Calculated properties

With r2SCAN+U+rVV10, we obtain for Fe2NaCl8 (C2/m, monoclinic) an effective mass of holes in the b direction of 1.4 m₀ and an effective mass of holes at 5° to the c-axis of 28 m₀.